G₀W₀@r2SCAN gives AlCo2Ru (Fm-3m, cubic) (start: r²SCAN) a G0W0 quasiparticle lifetime of electrons 2 eV above the Fermi level of 6.1 fs, a λ_IMFP of electrons at an energy of 2 eV (G0W0) of 4.6 nm, a G0W0 quasiparticle lifetime of holes 2 eV below the Fermi level of 8.7 fs, an inelastic mean free path (IMFP) of 2 eV holes from G₀W₀ of 1.6 nm, a λ_IMFP of electrons at an energy of 5 eV (G0W0) of 1.4 nm and a ratio of majority-spin to minority-spin electron inelastic mean free paths at 2 eV (G0W0) of 5.4.
r2SCAN meta-GGA gives BiCo6Y12 (Im-3, cubic) an intermediate-to-maximum principal plasma frequency ratio of 1, a total solar absorptance of a smooth, flat surface of 47 %, a light transmittance τv of a layer of thickness 10 nm under daylight illumination of 22 %, a −ε′/ε″ (633 nm) of 0.00, a reflectivity at 633 nm of 50 % and a polarization-dependent reflectance difference (633 nm) of 0 points.